{"compound": "amorphous InGaZnO4 surface at a coverage of 6.9 OH per nm²", "system": "surface Ga atom (bonded to 3 O, and to O of the adsorbate; 1.3 Å below the adsorbate-free surface's top heavy atom) beside intact adsorbed hexafluoroacetylacetone (enol), coverage = 0.86/nm2", "method": "r2SCAN ΔSCF on r2SCAN+rVV10 geometries", "remark": "its lab check passed, but had no case like this; one small patch, and a learned potential made the glass; the surface is metastable, as it has a lower form; at best metastable, as a reacted form is lower; a bond of the surface opens", "Ga 2p3/2 relative binding energy (substrate line set to zero) [eV]": 0.86, "Ga 2p3/2 initial-state shift vs. the substrate line [eV]": 0.49, "screening component of the substrate-referenced gallium 2p3/2 binding-energy shift [eV]": 0.37}